Simulation summary

formula  space group  method  remark  result
Rh$_2$YZn$_2$  P4/mbm, no. 127  DFT-r2SCAN  metallic, and in good metals electrons carry most of the heat  bulk over shear modulus 2.50; longitudinal sound speed 4.95 km/s; transverse sound speed 2.53 km/s; mean sound speed 2.83 km/s; Debye temperature 335 K; minimum lattice thermal conductivity 0.88 W/(m K)
RbPb2YF8  Pmmm  DFT-r2SCAN  -  energy of formation -3.25 eV/atom
Br$_6$CeCsHg  P312, no. 149  r2SCAN+rVV10  -  computed least direct gap 0.79 eV; computed band gap with spin-orbit coupling 0.75 eV
Cl$_8$H$_2$TcTl  C2/m, no. 12  r2SCAN+rVV10  -  electron mass (along c) 1.8 m_e; electron mass (along b) 6.1 m_e; electron mass (normal to the bc plane) 19 m_e